Compound  Symmetry  Case  Method  Surface energy of the lowest termination of (010) at the Al-rich limit [J/m²]  Work function of the lowest termination of (010) at the Al-rich limit [eV]
Sc₃Ni₂Al₄  Cmcm  face: (0 1 0), rich: Al  r2SCAN meta-GGA  1.43  3.49